1. tausonite (strontium titanate), Pt<sub>Ti</sub> defect, site fraction 1/8: GGA-PBEsol substitution energy 8.13 eV
2. Co<sub>3</sub>Zn (P-6m2): MS-PBEl formation energy 0.00 eV per atom
3. PbSi<sub>2</sub>Ge<sub>3</sub> (C222<sub>1</sub>): B3PW91 calculated band gap 0.94 eV
4. K2Cr2O7 (C2/c), V substituting for Cr, 1 in 8: GGA-PBEsol net spin moment of the cell 1 μB, largest spin moment on one atom 0.366 μB